Simulation summary

Formula, System, Method, Remark, Result
pair of neutral Te and Bi atoms in vacuum, "lowest electronic state found, head-on collision, by centre-of-mass energy", scalar-relativistic ωB97M-V, "not checked against measurements; lacks spin-orbit coupling, which matters here", minimum interatomic separation R_min in a collision at 1 eV 2.121 Å; minimum interatomic separation R_min in a collision at 3 eV 2.035 Å; minimum interatomic separation R_min in a collision at 10 eV 1.854 Å; minimum interatomic separation R_min in a collision at 30 eV 1.616 Å; minimum interatomic separation R_min in a collision at 100 eV 1.317 Å
an isolated pair of neutral Rb and Bi atoms, "lowest electronic state found, head-on collision, by centre-of-mass energy", scalar-relativistic ωB97M-V, "not checked against measurements; lacks spin-orbit coupling, which matters here", minimum interatomic separation R_min in a collision at 1 eV 2.496 Å; minimum interatomic separation R_min in a collision at 3 eV 2.246 Å; minimum interatomic separation R_min in a collision at 10 eV 1.915 Å; minimum interatomic separation R_min in a collision at 30 eV 1.606 Å; minimum interatomic separation R_min in a collision at 100 eV 1.271 Å
pair of neutral Al and Nb atoms in vacuum, "lowest electronic state found, head-on collision, by centre-of-mass energy", scalar-relativistic CCSD(T), "not checked against measurements; less sure, as one determinant describes the pair poorly", minimum interatomic separation R_min in a collision at 1 eV 1.917 Å; minimum interatomic separation R_min in a collision at 3 eV 1.768 Å; minimum interatomic separation R_min in a collision at 10 eV 1.542 Å; minimum interatomic separation R_min in a collision at 300 eV 0.740 Å; minimum interatomic separation R_min in a collision at 1000 eV 0.510 Å
pair of neutral Na and Br atoms in vacuum, "lowest electronic state found, head-on collision, by centre-of-mass energy", scalar-relativistic ωB97M-V, not checked against measurements, minimum interatomic separation R_min in a collision at 1 eV 1.750 Å; minimum interatomic separation R_min in a collision at 3 eV 1.665 Å; minimum interatomic separation R_min in a collision at 10 eV 1.473 Å; minimum interatomic separation R_min in a collision at 30 eV 1.201 Å; minimum interatomic separation R_min in a collision at 100 eV 0.902 Å; minimum interatomic separation R_min in a collision at 300 eV 0.683 Å
pair of neutral Se and Hf atoms in vacuum, "lowest electronic state found, head-on collision, by centre-of-mass energy", scalar-relativistic LDA, "not checked against measurements; lacks spin-orbit coupling, which matters here", minimum interatomic separation R_min in a collision at 1 eV 1.729 Å; minimum interatomic separation R_min in a collision at 3 eV 1.686 Å; minimum interatomic separation R_min in a collision at 10 eV 1.576 Å; minimum interatomic separation R_min in a collision at 30 eV 1.399 Å; minimum interatomic separation R_min in a collision at 100 eV 1.137 Å
isolated neutral Ne–Ne diatomic system, "lowest electronic state found, head-on collision, by centre-of-mass energy", scalar-relativistic r2SCAN, this method missed its lab check on noble gases' repulsion below 80 eV, minimum interatomic separation R_min in a collision at 1 eV 1.779 Å; minimum interatomic separation R_min in a collision at 3 eV 1.548 Å; minimum interatomic separation R_min in a collision at 10 eV 1.289 Å; minimum interatomic separation R_min in a collision at 30 eV 1.045 Å; minimum interatomic separation R_min in a collision at 100 eV 0.690 Å; minimum interatomic separation R_min in a collision at 300 eV 0.4825 Å
pair of neutral Ca and Ag atoms in vacuum, "lowest electronic state found, head-on collision, by centre-of-mass energy", scalar-relativistic r2SCAN, not checked against measurements, minimum interatomic separation R_min in a collision at 1000 eV 0.592 Å; minimum interatomic separation R_min in a collision at 3000 eV 0.4031 Å
pair of neutral Cs and Pb atoms in vacuum, "lowest electronic state found, head-on collision, by centre-of-mass energy", scalar-relativistic ωB97M-V, not checked against measurements, minimum interatomic separation R_min in a collision at 300 eV 1.064 Å; minimum interatomic separation R_min in a collision at 1000 eV 0.795 Å; minimum interatomic separation R_min in a collision at 3000 eV 0.582 Å
an isolated pair of neutral Sn and Lu atoms, "lowest electronic state found, head-on collision, by centre-of-mass energy", scalar-relativistic ωB97M-V, not checked against measurements, minimum interatomic separation R_min in a collision at 1 eV 2.173 Å; minimum interatomic separation R_min in a collision at 3 eV 2.046 Å; minimum interatomic separation R_min in a collision at 10 eV 1.800 Å; minimum interatomic separation R_min in a collision at 30 eV 1.535 Å; minimum interatomic separation R_min in a collision at 100 eV 1.237 Å; minimum interatomic separation R_min in a collision at 300 eV 0.974 Å
pair of neutral Cl and Tc atoms in vacuum, "lowest electronic state found, head-on collision, by centre-of-mass energy", scalar-relativistic PBE0, not checked against measurements, minimum interatomic separation R_min in a collision at 1 eV 1.696 Å; minimum interatomic separation R_min in a collision at 3 eV 1.632 Å; minimum interatomic separation R_min in a collision at 10 eV 1.486 Å; minimum interatomic separation R_min in a collision at 30 eV 1.278 Å; minimum interatomic separation R_min in a collision at 100 eV 1.019 Å; minimum interatomic separation R_min in a collision at 300 eV 0.794 Å
pair of neutral S and La atoms in vacuum, "lowest electronic state found, head-on collision, by centre-of-mass energy", scalar-relativistic LDA, not checked against measurements, minimum interatomic separation R_min in a collision at 1000 eV 0.579 Å; minimum interatomic separation R_min in a collision at 3000 eV 0.3938 Å
an isolated pair of neutral Zn and Sn atoms, "lowest electronic state found, head-on collision, by centre-of-mass energy", scalar-relativistic PBE0, not checked against measurements, minimum interatomic separation R_min in a collision at 1000 eV 0.631 Å; minimum interatomic separation R_min in a collision at 3000 eV 0.4552 Å
pair of neutral B and Ni atoms in vacuum, "lowest electronic state found, head-on collision, by centre-of-mass energy", scalar-relativistic PBE0, not checked against measurements, minimum interatomic separation R_min in a collision at 1000 eV 0.3178 Å; minimum interatomic separation R_min in a collision at 3000 eV 0.1959 Å
pair of neutral He and Ar atoms in vacuum, "lowest electronic state found, head-on collision, by centre-of-mass energy", scalar-relativistic LDA, the same calculation in r2SCAN missed its lab check on noble gases' repulsion below 80 eV, minimum interatomic separation R_min in a collision at 1 eV 1.818 Å; minimum interatomic separation R_min in a collision at 3 eV 1.541 Å; minimum interatomic separation R_min in a collision at 10 eV 1.199 Å; minimum interatomic separation R_min in a collision at 30 eV 0.847 Å; minimum interatomic separation R_min in a collision at 100 eV 0.545 Å; minimum interatomic separation R_min in a collision at 300 eV 0.3579 Å
pair of neutral N and Y atoms in vacuum, "lowest electronic state found, head-on collision, by centre-of-mass energy", scalar-relativistic Hartree-Fock, not checked against measurements, minimum interatomic separation R_min in a collision at 3 eV 1.436 Å; minimum interatomic separation R_min in a collision at 10 eV 1.253 Å; minimum interatomic separation R_min in a collision at 30 eV 1.060 Å; minimum interatomic separation R_min in a collision at 100 eV 0.837 Å; minimum interatomic separation R_min in a collision at 300 eV 0.628 Å; minimum interatomic separation R_min in a collision at 1000 eV 0.4144 Å
pair of neutral H and Ta atoms in vacuum, "lowest electronic state found, head-on collision, by centre-of-mass energy", scalar-relativistic CCSD(T), "not checked against measurements; lacks spin-orbit coupling, which matters here", minimum interatomic separation R_min in a collision at 1 eV 1.220 Å; minimum interatomic separation R_min in a collision at 3 eV 1.134 Å; minimum interatomic separation R_min in a collision at 10 eV 0.964 Å; minimum interatomic separation R_min in a collision at 30 eV 0.761 Å; minimum interatomic separation R_min in a collision at 100 eV 0.541 Å
pair of neutral Se and Ir atoms in vacuum, "lowest electronic state found, head-on collision, by centre-of-mass energy", scalar-relativistic PBE0, not checked against measurements, minimum interatomic separation R_min in a collision at 300 eV 0.921 Å; minimum interatomic separation R_min in a collision at 1000 eV 0.682 Å; minimum interatomic separation R_min in a collision at 3000 eV 0.505 Å
pair of neutral Li and Os atoms in vacuum, "lowest electronic state found, head-on collision, by centre-of-mass energy", scalar-relativistic ωB97M-V, "not checked against measurements; lacks spin-orbit coupling, which matters here", minimum interatomic separation R_min in a collision at 1 eV 1.623 Å; minimum interatomic separation R_min in a collision at 3 eV 1.469 Å; minimum interatomic separation R_min in a collision at 10 eV 1.218 Å; minimum interatomic separation R_min in a collision at 30 eV 0.980 Å; minimum interatomic separation R_min in a collision at 100 eV 0.738 Å
pair of neutral Pd and Ir atoms in vacuum, "lowest electronic state found, head-on collision, by centre-of-mass energy", scalar-relativistic PBE0, "not checked against measurements; lacks spin-orbit coupling, which matters here", minimum interatomic separation R_min in a collision at 1 eV 1.889 Å; minimum interatomic separation R_min in a collision at 3 eV 1.807 Å; minimum interatomic separation R_min in a collision at 10 eV 1.643 Å; minimum interatomic separation R_min in a collision at 30 eV 1.442 Å; minimum interatomic separation R_min in a collision at 100 eV 1.193 Å
an isolated pair of neutral Co and Tc atoms, "lowest electronic state found, head-on collision, by centre-of-mass energy", scalar-relativistic PBE0, not checked against measurements, minimum interatomic separation R_min in a collision at 1000 eV 0.600 Å; minimum interatomic separation R_min in a collision at 3000 eV 0.4225 Å
pair of neutral Be and Rb atoms in vacuum, "lowest electronic state found, head-on collision, by centre-of-mass energy", scalar-relativistic ωB97M-V, not checked against measurements, minimum interatomic separation R_min in a collision at 1000 eV 0.3396 Å; minimum interatomic separation R_min in a collision at 3000 eV 0.1984 Å
an isolated pair of neutral Te and Lu atoms, "lowest electronic state found, head-on collision, by centre-of-mass energy", scalar-relativistic MP2, not checked against measurements, minimum interatomic separation R_min in a collision at 1 eV 2.002 Å; minimum interatomic separation R_min in a collision at 3 eV 1.930 Å; minimum interatomic separation R_min in a collision at 10 eV 1.770 Å; minimum interatomic separation R_min in a collision at 30 eV 1.542 Å; minimum interatomic separation R_min in a collision at 100 eV 1.247 Å; minimum interatomic separation R_min in a collision at 300 eV 0.984 Å
pair of neutral S and I atoms in vacuum, "lowest electronic state found, head-on collision, by centre-of-mass energy", scalar-relativistic CCSD(T), not checked against measurements, minimum interatomic separation R_min in a collision at 1 eV 1.867 Å; minimum interatomic separation R_min in a collision at 3 eV 1.785 Å; minimum interatomic separation R_min in a collision at 10 eV 1.621 Å; minimum interatomic separation R_min in a collision at 30 eV 1.407 Å; minimum interatomic separation R_min in a collision at 100 eV 1.115 Å; minimum interatomic separation R_min in a collision at 300 eV 0.834 Å
pair of neutral Se and Tl atoms in vacuum, "lowest electronic state found, head-on collision, by centre-of-mass energy", scalar-relativistic LDA, "not checked against measurements; lacks spin-orbit coupling, which matters here", minimum interatomic separation R_min in a collision at 1 eV 1.864 Å; minimum interatomic separation R_min in a collision at 3 eV 1.794 Å; minimum interatomic separation R_min in a collision at 10 eV 1.643 Å; minimum interatomic separation R_min in a collision at 30 eV 1.438 Å; minimum interatomic separation R_min in a collision at 100 eV 1.178 Å